DFT results

Calculations on Sn5CdTe6 (space group C2/m) with r²SCAN yield a ρ of 6.446 g/cm^3, a mean NN distance of 3.124 Å, a unit-cell parameter a of 7.735 Å, a b of 13.41 Å, a c of 7.749 Å and an angle between the a and c axes of the conventional cell of 109.5 degrees.
With HSE, we obtain for CdZn$_3$Hg$_2$Mg$_2$S$_8$ (space group Pm, no. 6) a ρ of 4.631 g/cm^3, a mean NN distance of 2.413 Å, a unit-cell parameter a of 6.946 Å, a b of 3.998 Å, a c of 13.31 Å and an angle between the a and c axes of the conventional cell of 100.1 degrees.
With r²SCAN, we obtain for GaInMo$_2$O$_8$ (space group Imm2, no. 44) a ρ of 6.150 g/cm^3, a mean NN distance of 1.961 Å, a unit-cell parameter a of 6.569 Å, a b of 6.629 Å, a c of 6.255 Å and a mean Ga–neighbor distance (6 nearest neighbors) of 1.997 Å.
Calculations on Ba10AsP5 (space group Amm2) with r²SCAN yield a ρ of 4.598 g/cm^3, a mean NN distance of 3.269 Å, a unit-cell parameter a of 7.703 Å, a b of 16.16 Å, a c of 9.303 Å and a mean As–neighbor distance (7 nearest neighbors) of 3.385 Å.
Calculations on Hf3ZrIr4Sn4 (space group Pm) with r²SCAN yield a ρ of 13.34 g/cm^3, a mean NN distance of 2.719 Å, a unit-cell parameter a of 6.926 Å, a b of 4.261 Å, a c of 7.890 Å and an angle between the a and c axes of the conventional cell of 90.15 degrees.
With HSE, we obtain for Au$_2$Ca$_3$SrP$_2$ (space group Cm, no. 8) a ρ of 4.791 g/cm^3, a mean NN distance of 2.940 Å, a unit-cell parameter a of 14.73 Å, a b of 4.278 Å, a c of 7.416 Å and an angle between the a and c axes of the conventional cell of 100.0 degrees.
With HSE, we obtain for Pb$_2$SrSe$_3$ (space group Immm, no. 71) a ρ of 6.833 g/cm^3, a mean NN distance of 3.098 Å and a mean Se–neighbor distance (6 nearest neighbors) of 3.105 Å.
With HSE, we obtain for Ir3RhP8 (space group P1) a ρ of 8.581 g/cm^3, a mean NN distance of 2.242 Å, a unit-cell parameter a of 5.728 Å, a b of 5.782 Å, a c of 5.833 Å and a mean Rh–neighbor distance (6 nearest neighbors) of 2.356 Å.
With r²SCAN, we obtain for Y$_2$LaPS$_2$ (space group P1, no. 1) a ρ of 4.901 g/cm^3, a mean NN distance of 2.793 Å, a unit-cell parameter a of 6.985 Å, a b of 6.992 Å, a c of 6.992 Å and a mean Y–neighbor distance (6 nearest neighbors) of 2.827 Å.
With r²SCAN, we obtain for SnZrGeSiO$_8$ (space group Pm, no. 6) a ρ of 5.791 g/cm^3, a mean NN distance of 1.882 Å, a unit-cell parameter a of 4.571 Å, a b of 3.006 Å, a c of 9.156 Å and an angle between the a and c axes of the conventional cell of 91.45 degrees.
Calculations on Pt3RhAl4 (space group Im-3m) with r²SCAN yield a ρ of 11.71 g/cm^3, a mean NN distance of 2.637 Å, a unit-cell parameter a of 6.090 Å, a mean Rh–neighbor distance (8 nearest neighbors) of 2.637 Å and a mean Pt–neighbor distance (8 nearest neighbors) of 2.637 Å.
Calculations on Ga$_4$AsPSb$_2$ (space group P$\bar{1}$, no. 2) with r²SCAN yield a ρ of 6.311 g/cm^3, a mean NN distance of 2.660 Å, a mean P–neighbor distance (6 nearest neighbors) of 2.567 Å and a mean As–neighbor distance (6 nearest neighbors) of 2.627 Å.